Relaxed structures from a DFT study of these cases:
- an O vacancy with added 2 H near the interface of HfO2/SiO2 on Si(001)
- an O vacancy near the interface of HfO2/SiO2 on Si(001)

They can include metastable forms and reference structures, such as a clean host or a free molecule. Learned potentials proposed many of the starting structures, and made any amorphous part.

A periodic cell (H6Hf33O129Si122), relaxed in r2SCAN:
290
Lattice="10.8885 0 0 0 10.8885 0 1.0762 -0.3654 37.9438" pbc="T T T"
O 2.85 2.736 0.127
O 8.312 8.12 0.179
Si 9.459 9.273 0.245
Si 4.032 3.859 0.271
Si 1.588 1.739 0.403
Si 2 7.051 0.358
Si 4.097 9.392 0.398
Si 7.197 6.976 0.478
Si 7.509 1.803 0.55
Si 9.178 3.584 0.586
Si 0.238 8.15 1.524
Si 2.82 0.056 1.596
Si 5.671 2.784 1.635
Si 8.481 0.025 1.696
Si 3.025 5.468 1.703
Si 5.627 8.2 1.723
Si 0.096 2.771 1.837
Si 8.303 5.389 1.779
Si 4.265 1.382 2.958
Si 9.778 6.8 2.979
Si 1.522 9.535 2.981
Si 7.027 9.579 3.026
Si 6.92 4.108 3.142
Si 1.555 4.165 3.053
Si 4.336 6.81 3.111
Si 9.777 1.301 3.177
Si 8.396 8.172 4.349
Si 5.621 0.031 4.366
Si 2.921 2.744 4.357
Si 8.34 2.711 4.425
Si 0.206 5.495 4.423
Si 2.904 8.194 4.37
Si 5.636 5.471 4.517
Si 0.247 10.841 4.477
Si 4.275 9.548 5.747
Si 1.598 1.379 5.769
Si 6.97 1.367 5.767
Si 4.24 4.086 5.786
Si 9.724 4.097 5.759
Si 7.05 6.843 5.785
Si 1.557 6.851 5.767
Si 9.721 9.505 5.78
Si 2.939 0.024 7.142
Si 8.348 0.002 7.103
Si 0.204 2.732 7.115
Si 5.623 2.732 7.123
Si 2.896 5.474 7.12
Si 8.381 5.455 7.146
Si 5.654 8.196 7.119
Si 11.079 8.165 7.147
Si 4.3 1.384 8.512
Si 9.706 1.368 8.463
Si 1.547 4.117 8.481
Si 6.986 4.087 8.48
Si 4.285 6.814 8.47
Si 9.727 6.815 8.523
Si 1.553 9.539 8.48
Si 7.011 9.552 8.495
Si 11.039 -0.016 9.821
Si 8.337 2.716 9.839
Si 2.938 2.784 9.83
Si 5.63 5.445 9.843
Si 2.94 8.19 9.825
Si 5.675 0.029 9.864
Si 11.078 5.448 9.871
Si 8.352 8.183 9.87
Si 1.541 1.384 11.072
Si 9.665 4.095 11.194
Si 1.577 6.833 11.182
Si 6.964 6.816 11.206
Si 4.322 9.541 11.188
Si 7.019 1.365 11.274
Si 4.302 4.107 11.263
Si 9.69 9.542 11.263
Si 2.934 0.081 12.41
Si 11.038 2.662 12.432
Si 5.668 2.731 12.649
Si 2.936 5.523 12.579
Si 8.306 5.469 12.574
Si 5.636 8.166 12.61
Si 11.109 8.171 12.553
Si 8.301 -0.038 12.696
Si 1.507 4.063 13.698
Si 1.629 9.612 13.77
Si 4.268 1.313 13.918
Si 9.769 1.33 13.93
Si 9.714 6.822 13.9
Si 6.991 4.125 14.036
Si 4.208 6.913 14.036
Si 6.939 9.452 14.126
Si 2.633 2.554 15.043
Si 10.915 5.202 15.068
Si 0.548 0.22 15.199
Si 8.717 2.974 15.19
Si 3.247 8.773 15.232
H 9.658 9.522 15.218
Si 5.067 10.397 15.241
Si 5.82 5.782 15.286
Si 8.718 8.381 15.361
H 6.911 6.774 15.523
O 1.565 1.444 15.576
O 9.825 4.101 15.676
H 0.816 5.833 16.149
O 3.083 3.354 16.389
O 8.191 2.184 16.523
H 5.361 -0.058 16.638
O 2.474 8.66 16.709
O 11.275 10.384 16.668
O 5.172 5.496 16.765
O 8.782 7.969 16.976
Si 1.291 9.386 17.58
Si 2.62 3.37 17.941
O 6.514 3.586 17.875
Si 7.879 2.725 18.016
O 10.06 5.9 18.012
O 1.098 3.969 18.081
Si 5.343 4.67 18.133
Si 9.754 7.481 18.195
O 11.166 8.275 18.182
O 2.699 1.87 18.529
O 9.255 3.457 18.512
O 3.86 4.193 18.625
Si 10.533 4.482 18.659
O 1.99 10.218 18.782
O 7.437 1.527 18.983
O 5.958 5.578 19.322
Si 2.103 0.765 19.537
O 8.996 7.724 19.638
O 0.607 1.304 19.903
O 6.693 10.082 19.99
O 10.755 4.731 20.231
Si 7.554 0.56 20.26
O 9.157 0.285 20.415
Si 6.402 5.192 20.831
O 2.981 0.623 20.881
Si 10.415 1.051 21.053
O 7.848 4.536 21.093
Si 9.21 7.994 21.228
Hf 6.019 8.812 21.32
O 5.301 4.157 21.459
O 6.4 6.669 21.527
O 10.383 8.959 21.571
O 7.111 1.213 21.661
O 3.275 5.768 21.668
Hf 9.737 4.475 21.836
O 10.048 2.427 21.907
O 4.165 8.243 21.885
O 9.34 6.589 22.089
O 1.567 7.705 22.146
O 7.876 8.58 22.063
O 2.859 3.159 22.184
Si 3.903 4.376 22.207
O 11.055 0.287 22.334
Si 3.031 7.196 22.372
O 5.411 10.288 22.581
Hf 3.165 1.05 22.8
Hf 0.706 9.241 23.117
O 11.306 4.828 23.153
Hf 7.598 6.649 23.343
O 2.596 9.967 23.284
Hf 6.594 0.86 23.545
O 4.92 1.972 23.59
O 1.599 1.822 23.739
O 6.483 5.021 23.827
O 3.851 4.614 23.863
Hf 10.446 1.547 23.959
O 8.421 1.996 24.014
O 8.873 4.876 23.959
O 3.359 7.22 24.047
O 5.894 7.63 24.048
Hf 4.45 9.205 24.127
Hf 1.856 3.837 24.181
Hf 10.441 6.044 24.74
O 11.476 7.838 24.656
O 10.642 10.608 24.732
O 8.744 7.466 24.796
O 6.229 10.159 24.898
Hf 7.516 3.619 25.018
Hf 5.053 5.938 24.99
O 3.726 0.349 25.056
O 11.008 3.082 25.261
O 1.39 5.49 25.474
O 6.594 1.682 25.555
Hf 4.554 2.212 25.727
O 2.727 3.018 25.904
O 5.599 4.023 25.936
Hf 2.167 7.328 26.01
O 3.725 8.785 26.03
O 6.71 6.282 26.328
O 3.77 6.036 26.511
O 8.61 9.779 26.527
O 9.799 6.004 26.614
Hf 6.827 -0.236 26.763
O 1.461 0.784 26.846
Hf 8.306 7.596 26.79
Hf 10.529 10.429 26.787
O 8.005 3.767 26.911
O 1.287 9.128 26.867
Hf 3.027 10.485 26.903
O 9.929 1.461 27.033
Hf 0.944 2.723 27.159
O 4.698 0.898 27.354
O 6.5 8.825 27.559
Hf 6.516 4.923 27.896
O 9.979 7.954 28.024
O 1.953 6.914 28.071
O 7.272 1.14 28.198
O 10.396 3.92 28.205
O 2.245 3.8 28.319
Hf 8.882 2.502 28.379
O 4.909 3.675 28.454
Hf 3.384 5.479 28.493
O 8.03 6.18 28.552
Hf 9.961 5.861 28.753
O 5.229 6.396 28.85
O 2.777 9.73 28.864
O 10.626 10.342 28.871
Hf 0.841 8.52 28.976
Hf 5.601 1.886 29.206
O 0.928 1.874 29.345
O 7.303 3.476 29.405
Hf 5.765 8.337 29.388
O 5.411 10.495 29.662
O 3.729 1.516 29.896
O 11.076 6.944 30.113
Hf 2.358 2.978 30.2
O 9.283 1.89 30.274
O 2.908 5.121 30.379
O 7.381 8.211 30.366
Hf 3.606 10.372 30.52
Hf 10.902 0.497 30.583
O 9.538 4.675 30.737
O 4.403 8.48 30.888
O 0.925 9.37 30.883
O 5.851 2.509 31.237
Hf 7.93 3.253 31.394
O 1.944 0.866 31.602
O 1.054 3.697 31.651
Si 7.71 8.409 31.935
Si 10.576 4.513 31.956
O 3.501 3.387 32.068
O 7.069 4.935 32.069
Hf 11.164 7.875 32.135
O 9.171 7.847 32.195
O 9.881 0.096 32.272
O 2.393 7.22 32.255
O 7.461 9.957 32.307
Si 4.83 2.605 32.51
Hf 2.514 5.192 32.457
O 7.808 1.712 32.624
O 11.234 5.823 32.621
O 3.206 9.844 32.697
O 6.499 7.596 32.752
Si 8.408 0.251 32.916
O 4.257 1.122 32.881
O 4.72 5.95 32.939
Si 2.743 0.482 32.99
Hf 4.053 7.96 32.956
O 9.754 3.601 33.058
Si 6.37 5.943 33.086
O 5.438 3.321 33.843
O 11.19 8.728 33.924
O 1.917 0.784 34.309
O 2.432 5.204 34.418
O 8.258 0.071 34.54
O 7.178 5.838 34.5
Si 9.974 3.445 34.72
O 3.409 7.623 34.812
O 11.499 2.89 35.059
O 8.777 2.518 35.247
O 9.249 7.472 35.232
O 3.478 2.543 35.321
O 9.63 4.92 35.274
Si 1.947 1.963 35.434
Si 5.105 2.801 35.369
Si 2.433 6.459 35.435
Si 10.746 8.144 35.353
Si 7.803 1.247 35.55
O 6.19 1.572 35.514
Si 8.477 6.065 35.464
O 11.814 6.987 35.722
O 5.432 3.809 36.611
O 10.796 9.229 36.593
O 1.851 1.274 36.898
O 2.858 5.889 36.899
O 8.15 0.786 37.049
O 7.854 5.998 36.963
H 5.821 9.6 37.132
H 10.741 3.642 37.201
O 4.091 7.891 37.865

A periodic cell (H6Hf33O129Si122), relaxed in r2SCAN:
290
Lattice="10.8885 0 0 0 10.8885 0 1.0762 -0.3654 37.9438" pbc="T T T"
O 2.862 2.735 0.123
O 8.325 8.118 0.176
Si 9.468 9.274 0.243
Si 4.041 3.861 0.268
Si 1.599 1.739 0.401
Si 2.011 7.053 0.357
Si 4.11 9.392 0.393
Si 7.52 1.803 0.547
Si 7.207 6.976 0.477
Si 9.191 3.584 0.581
Si 0.25 8.153 1.52
Si 2.835 0.056 1.59
Si 5.683 2.786 1.631
Si 8.493 0.026 1.694
Si 3.037 5.469 1.7
Si 5.64 8.202 1.721
Si 0.109 2.773 1.834
Si 8.318 5.39 1.774
Si 4.28 1.383 2.953
Si 9.793 6.8 2.975
Si 1.538 9.536 2.975
Si 7.042 9.58 3.025
Si 6.936 4.108 3.136
Si 1.57 4.165 3.051
Si 4.35 6.811 3.106
Si 9.792 1.301 3.173
Si 8.412 8.173 4.346
Si 5.638 0.033 4.363
Si 2.938 2.744 4.353
Si 8.357 2.712 4.419
Si 0.223 5.497 4.42
Si 2.92 8.195 4.364
Si 5.652 5.471 4.508
Si 0.266 10.842 4.469
Si 4.293 9.548 5.743
Si 1.616 1.378 5.763
Si 6.99 1.369 5.762
Si 4.261 4.086 5.78
Si 9.742 4.097 5.754
Si 7.063 6.84 5.777
Si 1.577 6.852 5.763
Si 9.744 9.505 5.773
Si 2.958 0.025 7.138
Si 8.373 0.004 7.093
Si 0.225 2.732 7.109
Si 5.644 2.734 7.12
Si 2.921 5.477 7.113
Si 8.393 5.454 7.137
Si 0.213 8.167 7.143
Si 5.67 8.193 7.114
Si 4.319 1.384 8.506
Si 9.729 1.368 8.458
Si 1.575 4.117 8.468
Si 7.007 4.085 8.481
Si 4.304 6.813 8.474
Si 9.742 6.814 8.506
Si 1.578 9.539 8.481
Si 7.036 9.55 8.477
Si 5.699 0.02 9.843
Si 11.067 -0.011 9.819
Si 8.358 2.709 9.836
Si 2.965 2.791 9.825
Si 5.655 5.446 9.846
Si 11.094 5.444 9.841
Si 2.959 8.188 9.835
Si 8.377 8.188 9.856
Si 1.575 1.387 11.068
Si 9.701 4.09 11.174
Si 1.567 6.826 11.166
Si 7.001 6.822 11.197
Si 4.364 9.537 11.187
Si 7.033 1.348 11.259
Si 4.326 4.11 11.268
Si 9.712 9.546 11.256
Si 2.99 0.097 12.397
Si 11.07 2.666 12.428
Si 8.376 5.491 12.546
Si 5.712 2.724 12.639
Si 2.933 5.535 12.556
Si 5.693 8.173 12.618
Si 11.124 8.182 12.557
Si 8.328 -0.04 12.692
Si 1.542 4.047 13.71
Si 1.681 9.613 13.728
Si 4.301 1.322 13.934
Si 9.784 1.333 13.918
Si 9.756 6.833 13.927
Si 7.078 4.144 13.977
Si 4.221 6.939 13.995
Si 7.006 9.461 14.152
H 4.347 4.123 14.83
Si 0.554 0.181 15.144
Si 2.631 2.516 15.079
Si 5.305 5.221 15.115
Si 10.954 5.192 15.073
Si 8.745 2.985 15.191
Si 3.275 8.78 15.224
Si 5.104 10.396 15.237
Si 8.257 7.84 15.458
O 1.571 1.376 15.596
O 9.862 4.096 15.688
H 7.216 6.798 15.659
H 0.853 5.822 16.158
O 8.161 2.224 16.515
O 3.001 3.292 16.458
O 11.18 10.243 16.541
H 5.385 -0.067 16.639
O 5.287 5.526 16.733
O 2.475 8.657 16.685
O 8.877 8.1 16.978
Si 1.272 9.384 17.529
O 6.44 3.541 17.922
Si 7.843 2.735 18.018
Si 2.58 3.42 18.003
O 10.03 5.94 17.997
O 1.053 4.004 18.115
Si 5.336 4.705 18.122
Si 9.776 7.528 18.21
O 11.21 8.283 18.241
O 9.2 3.505 18.51
O 3.822 4.31 18.596
O 2.705 1.97 18.682
Si 10.482 4.523 18.664
O 1.967 10.315 18.658
O 7.463 1.503 18.968
O 5.971 5.605 19.308
Si 2.062 0.781 19.549
O 8.995 7.756 19.644
O 11.438 1.281 19.898
O 6.655 10.084 19.991
O 10.699 4.775 20.235
Si 7.523 0.558 20.263
O 9.115 0.262 20.466
Si 6.383 5.202 20.824
O 2.906 0.557 20.903
Si 10.38 1.041 21.07
O 7.82 4.537 21.105
Si 9.189 8.005 21.239
Hf 5.991 8.812 21.322
O 5.269 4.168 21.433
O 6.375 6.672 21.531
O 7.057 1.231 21.649
O 10.361 8.965 21.598
O 3.239 5.764 21.672
Hf 9.707 4.475 21.847
O 10.027 2.429 21.91
O 4.14 8.238 21.89
O 9.312 6.594 22.093
O 7.848 8.586 22.066
O 2.843 3.146 22.174
Si 3.878 4.372 22.198
O 1.541 7.705 22.161
O 11.038 0.291 22.35
Si 3.005 7.193 22.379
O 5.382 10.288 22.584
Hf 3.139 1.037 22.806
Hf 0.685 9.242 23.136
O 11.286 4.826 23.157
Hf 7.576 6.649 23.347
O 2.576 9.958 23.308
Hf 6.57 0.862 23.54
O 4.896 1.97 23.591
O 1.582 1.822 23.748
O 6.463 5.017 23.824
O 3.833 4.607 23.856
Hf 10.427 1.548 23.97
O 8.401 1.993 24.01
O 8.853 4.876 23.963
O 3.34 7.214 24.054
O 5.873 7.626 24.054
Hf 4.433 9.201 24.135
Hf 1.838 3.837 24.183
Hf 10.424 6.042 24.745
O 11.456 7.836 24.67
O 10.625 10.608 24.742
O 8.726 7.465 24.798
O 6.214 10.158 24.896
Hf 7.495 3.616 25.018
Hf 5.032 5.93 24.989
O 3.71 0.347 25.062
O 10.991 3.084 25.267
O 1.374 5.488 25.477
O 6.575 1.68 25.552
Hf 4.536 2.209 25.728
O 2.711 3.019 25.907
O 5.581 4.02 25.935
Hf 2.151 7.325 26.016
O 3.71 8.781 26.038
O 6.695 6.277 26.327
O 3.754 6.031 26.513
O 8.594 9.778 26.53
O 9.783 6.001 26.618
Hf 6.81 -0.237 26.761
Hf 8.29 7.595 26.791
Hf 10.513 10.426 26.796
O 1.447 0.783 26.852
O 7.989 3.764 26.91
O 1.274 9.127 26.873
Hf 3.012 10.482 26.909
O 9.916 1.459 27.035
Hf 0.932 2.722 27.164
O 4.685 0.896 27.356
O 6.486 8.822 27.558
Hf 6.503 4.922 27.896
O 9.966 7.953 28.024
O 1.941 6.912 28.076
O 7.259 1.139 28.195
O 10.382 3.919 28.207
O 2.233 3.799 28.323
Hf 8.869 2.501 28.38
O 4.897 3.673 28.455
Hf 3.373 5.478 28.497
O 8.015 6.18 28.554
Hf 9.947 5.86 28.756
O 5.218 6.394 28.851
O 2.764 9.729 28.869
O 10.612 10.341 28.878
Hf 0.828 8.518 28.98
Hf 5.59 1.885 29.206
O 0.917 1.873 29.348
O 7.292 3.476 29.406
Hf 5.757 8.335 29.39
O 5.402 10.492 29.662
O 3.72 1.513 29.898
O 11.063 6.942 30.114
Hf 2.349 2.976 30.203
O 9.271 1.888 30.275
O 2.9 5.118 30.383
O 7.373 8.21 30.367
Hf 3.598 10.37 30.522
Hf 10.892 0.497 30.587
O 9.529 4.673 30.739
O 4.395 8.477 30.888
O 0.915 9.368 30.886
O 5.843 2.507 31.237
Hf 7.921 3.25 31.395
O 1.936 0.864 31.604
O 1.046 3.694 31.653
Si 7.703 8.409 31.936
Si 10.568 4.511 31.957
O 3.493 3.384 32.072
O 7.063 4.934 32.07
Hf 11.157 7.873 32.137
O 9.164 7.848 32.198
O 9.872 0.097 32.276
O 2.386 7.217 32.256
O 7.453 9.957 32.308
Si 4.823 2.602 32.511
Hf 2.506 5.189 32.46
O 7.798 1.711 32.626
O 11.227 5.82 32.623
O 3.2 9.841 32.697
O 6.492 7.595 32.754
Si 8.398 0.251 32.918
O 4.251 1.118 32.881
O 4.715 5.948 32.942
Si 2.737 0.479 32.992
Hf 4.047 7.957 32.956
O 9.748 3.598 33.059
Si 6.365 5.942 33.089
O 5.436 3.318 33.842
O 11.189 8.726 33.925
O 1.915 0.781 34.312
O 2.427 5.203 34.42
O 8.251 0.068 34.541
O 7.177 5.839 34.501
Si 9.971 3.443 34.72
O 3.404 7.623 34.812
O 11.497 2.888 35.058
O 8.776 2.515 35.249
O 9.248 7.472 35.232
O 3.477 2.545 35.319
O 9.629 4.918 35.273
Si 1.946 1.963 35.434
Si 5.105 2.801 35.369
Si 2.431 6.459 35.437
Si 10.745 8.144 35.354
O 6.188 1.572 35.518
Si 8.476 6.065 35.464
Si 7.801 1.245 35.552
O 11.812 6.986 35.726
O 5.435 3.813 36.606
O 10.799 9.232 36.59
O 1.855 1.276 36.9
O 2.861 5.89 36.899
O 8.152 0.783 37.05
O 7.857 5.999 36.964
H 5.835 9.596 37.125
H 10.755 3.643 37.197
O 4.105 7.889 37.861

A periodic cell (H6Hf33O129Si122), relaxed in r2SCAN:
290
Lattice="10.8885 0 0 0 10.8885 0 1.0762 -0.3654 37.9438" pbc="T T T"
O 2.842 2.741 0.131
O 8.303 8.125 0.182
Si 9.45 9.278 0.248
Si 4.023 3.864 0.275
Si 1.58 1.744 0.406
Si 1.992 7.056 0.362
Si 4.088 9.397 0.402
Si 7.188 6.981 0.481
Si 7.501 1.808 0.554
Si 9.169 3.589 0.589
Si 0.229 8.155 1.527
Si 2.812 0.061 1.6
Si 5.662 2.788 1.639
Si 8.472 0.03 1.7
Si 3.017 5.473 1.707
Si 5.618 8.205 1.726
Si 0.087 2.775 1.84
Si 8.294 5.394 1.783
Si 4.256 1.387 2.961
Si 9.77 6.805 2.982
Si 1.513 9.54 2.985
Si 7.018 9.584 3.029
Si 6.911 4.113 3.145
Si 1.546 4.17 3.056
Si 4.327 6.815 3.115
Si 9.768 1.306 3.181
Si 5.612 0.036 4.369
Si 2.912 2.749 4.36
Si 8.332 2.716 4.428
Si 0.197 5.5 4.426
Si 2.895 8.199 4.373
Si 8.387 8.177 4.352
Si 0.239 -0.043 4.48
Si 5.628 5.476 4.521
Si 1.589 1.384 5.773
Si 6.961 1.372 5.77
Si 4.231 4.09 5.789
Si 9.715 4.102 5.762
Si 7.041 6.847 5.788
Si 1.548 6.856 5.771
Si 9.713 9.509 5.783
Si 4.267 9.553 5.75
Si 2.931 0.029 7.146
Si 8.339 0.007 7.106
Si 5.614 2.737 7.127
Si 11.083 2.737 7.119
Si 2.887 5.479 7.123
Si 8.372 5.46 7.149
Si 5.645 8.201 7.122
Si 11.071 8.17 7.151
Si 4.29 1.388 8.516
Si 9.697 1.373 8.466
Si 1.538 4.123 8.484
Si 6.978 4.091 8.484
Si 4.276 6.819 8.473
Si 9.718 6.82 8.526
Si 1.544 9.544 8.484
Si 7.002 9.557 8.499
Si 11.03 -0.011 9.824
Si 8.328 2.721 9.842
Si 2.929 2.79 9.833
Si 5.622 5.45 9.846
Si 2.932 8.195 9.829
Si 5.666 0.034 9.867
Si 11.069 5.453 9.874
Si 8.343 8.188 9.873
Si 1.533 1.389 11.075
Si 9.656 4.1 11.197
Si 1.568 6.838 11.184
Si 6.956 6.82 11.209
Si 4.314 9.546 11.192
Si 7.01 1.37 11.277
Si 4.293 4.111 11.267
Si 9.681 9.547 11.266
Si 2.926 0.086 12.413
Si 11.029 2.666 12.435
Si 2.927 5.528 12.581
Si 8.297 5.474 12.578
Si 5.628 8.17 12.613
Si 11.101 8.176 12.556
Si 8.293 -0.033 12.7
Si 5.66 2.735 12.652
Si 1.498 4.067 13.701
Si 1.62 9.618 13.773
Si 4.26 1.318 13.921
Si 9.76 1.335 13.933
Si 9.707 6.827 13.903
Si 6.983 4.129 14.039
Si 4.199 6.918 14.038
Si 6.931 9.456 14.13
Si 2.625 2.559 15.046
Si 10.907 5.206 15.071
Si 0.539 0.226 15.202
Si 8.709 2.978 15.194
Si 3.238 8.778 15.235
H 9.651 9.526 15.222
Si 5.059 10.401 15.244
Si 5.813 5.787 15.289
Si 8.711 8.386 15.365
H 6.904 6.781 15.52
O 1.554 1.45 15.579
O 9.816 4.106 15.679
H 0.808 5.836 16.153
O 3.077 3.358 16.391
O 8.185 2.187 16.527
H 5.352 -0.055 16.641
O 2.465 8.664 16.712
O 11.267 10.389 16.671
O 5.168 5.504 16.769
O 8.775 7.974 16.98
Si 1.284 9.391 17.583
Si 2.615 3.375 17.945
O 6.509 3.592 17.877
Si 7.873 2.73 18.02
O 10.054 5.905 18.015
O 1.092 3.975 18.084
Si 5.338 4.676 18.136
Si 9.747 7.486 18.198
O 11.159 8.28 18.186
O 2.694 1.877 18.534
O 9.25 3.462 18.515
O 3.855 4.199 18.627
Si 10.527 4.487 18.662
O 1.985 10.224 18.784
O 7.43 1.534 18.989
O 5.953 5.583 19.326
Si 2.097 0.77 19.54
O 8.989 7.728 19.642
O 0.601 1.308 19.907
O 6.687 10.087 19.993
O 10.749 4.736 20.234
Si 7.548 0.565 20.264
O 9.15 0.29 20.419
Si 6.398 5.197 20.835
O 2.974 0.627 20.885
Si 10.409 1.055 21.057
O 7.844 4.54 21.097
Si 9.205 7.998 21.231
Hf 6.014 8.817 21.324
O 5.296 4.162 21.463
O 6.396 6.673 21.532
O 10.38 8.963 21.573
O 7.105 1.218 21.665
O 3.271 5.772 21.672
Hf 9.733 4.479 21.84
O 10.043 2.432 21.911
O 4.161 8.247 21.889
O 9.335 6.594 22.093
O 1.562 7.71 22.15
O 7.871 8.585 22.067
O 2.855 3.163 22.189
Si 3.899 4.38 22.211
O 11.048 0.29 22.338
Si 3.026 7.2 22.375
O 5.407 10.292 22.585
Hf 3.16 1.053 22.804
Hf 0.7 9.245 23.12
O 11.301 4.832 23.157
Hf 7.593 6.653 23.348
O 2.591 9.971 23.288
Hf 6.59 0.864 23.549
O 4.915 1.976 23.594
O 1.593 1.825 23.742
O 6.478 5.025 23.831
O 3.846 4.618 23.867
Hf 10.441 1.551 23.963
O 8.416 1.999 24.018
O 8.868 4.881 23.964
O 3.355 7.224 24.051
O 5.889 7.634 24.053
Hf 4.446 9.209 24.131
Hf 1.851 3.841 24.185
Hf 10.437 6.048 24.744
O 11.472 7.841 24.659
O 10.637 10.611 24.735
O 8.74 7.471 24.8
O 6.224 10.163 24.902
Hf 7.511 3.623 25.022
Hf 5.048 5.942 24.994
O 3.721 0.353 25.059
O 11.003 3.086 25.264
O 1.386 5.494 25.478
O 6.588 1.686 25.559
Hf 4.549 2.216 25.731
O 2.722 3.021 25.908
O 5.594 4.027 25.939
Hf 2.162 7.332 26.014
O 3.72 8.789 26.034
O 6.705 6.286 26.332
O 3.765 6.04 26.515
O 8.604 9.783 26.531
O 9.795 6.007 26.618
Hf 6.821 -0.232 26.767
O 1.456 0.788 26.85
Hf 8.301 7.601 26.794
Hf 10.524 10.433 26.791
O 8 3.771 26.915
O 1.282 9.132 26.871
Hf 3.021 10.489 26.907
O 9.924 1.465 27.037
Hf 0.939 2.727 27.163
O 4.693 0.901 27.358
O 6.494 8.828 27.564
Hf 6.511 4.927 27.9
O 9.974 7.958 28.027
O 1.948 6.918 28.075
O 7.267 1.144 28.202
O 10.391 3.924 28.209
O 2.24 3.803 28.323
Hf 8.877 2.506 28.384
O 4.904 3.679 28.457
Hf 3.379 5.483 28.497
O 8.024 6.184 28.556
Hf 9.956 5.865 28.757
O 5.224 6.399 28.854
O 2.772 9.735 28.868
O 10.62 10.346 28.875
Hf 0.835 8.524 28.979
Hf 5.596 1.89 29.21
O 0.922 1.878 29.348
O 7.297 3.48 29.409
Hf 5.759 8.341 29.392
O 5.406 10.499 29.666
O 3.724 1.52 29.899
O 11.071 6.948 30.116
Hf 2.351 2.982 30.203
O 9.278 1.894 30.278
O 2.901 5.125 30.383
O 7.374 8.215 30.37
Hf 3.601 10.376 30.524
Hf 10.896 0.501 30.587
O 9.532 4.679 30.741
O 4.397 8.484 30.892
O 0.919 9.374 30.887
O 5.845 2.513 31.241
Hf 7.924 3.256 31.398
O 1.938 0.871 31.605
O 1.048 3.7 31.655
Si 7.704 8.413 31.939
Si 10.57 4.517 31.959
O 3.495 3.391 32.072
O 7.063 4.939 32.072
Hf 11.158 7.879 32.139
O 9.165 7.851 32.199
O 9.874 0.1 32.276
O 2.387 7.224 32.258
O 7.455 9.961 32.311
Si 4.823 2.609 32.514
Hf 2.507 5.196 32.46
O 7.802 1.716 32.627
O 11.228 5.827 32.625
O 3.2 9.848 32.701
O 6.493 7.599 32.756
Si 8.401 0.255 32.92
O 4.251 1.126 32.885
O 4.713 5.954 32.942
Si 2.736 0.486 32.994
Hf 4.047 7.964 32.959
O 9.747 3.605 33.061
Si 6.364 5.947 33.09
O 5.431 3.326 33.847
O 11.183 8.732 33.928
O 1.91 0.788 34.312
O 2.425 5.208 34.421
O 8.251 0.075 34.544
O 7.172 5.842 34.503
Si 9.967 3.449 34.723
O 3.402 7.627 34.816
O 11.492 2.894 35.063
O 9.242 7.476 35.235
O 3.471 2.548 35.324
O 8.77 2.522 35.251
O 9.624 4.924 35.277
Si 1.939 1.967 35.437
Si 5.098 2.806 35.373
Si 2.426 6.463 35.438
Si 10.738 8.148 35.357
O 6.182 1.577 35.518
Si 8.47 6.069 35.467
Si 7.796 1.251 35.553
O 11.807 6.991 35.726
O 5.424 3.814 36.614
O 10.788 9.234 36.596
O 1.843 1.279 36.901
O 2.851 5.894 36.902
O 7.846 6.003 36.966
O 8.142 0.79 37.053
H 5.813 9.605 37.135
H 10.732 3.648 37.205
O 4.082 7.897 37.869
